Computed values

Zn2GeTe4 (I-42m), (101) surface, 16.0 Å film
functional: r2SCAN
electron affinity: 4.34 eV

SrTlO2Br (P21/m), (010) surface, 8.7 Å film
functional: WC
electron affinity: 3.23 eV